With r2SCAN+rVV10, we obtain for a T-phase (P42/nmc) Hf$_{0.5}$Zr$_{0.5}$O$_2$ (001) film with 6 layers of metal ions and vacuum on both sides (indexed on a 3.6 × 3.6 × 5.2 Å cell, Hf and Zr in alternate planes, at -1.5% biaxial strain, bare) (remark: not checked against measurements; it may have no barrier to the lower form; only metastable) a surface stress f along the 4.99 Å cell axis (f > 0 for tension) of 2.97 N/m, an in-plane surface stress normal to the 4.99 Å lattice vector (positive = tensile) of 3.04 N/m and a surface shear stress magnitude along the 4.99 Å cell vector of 5.94 N/m.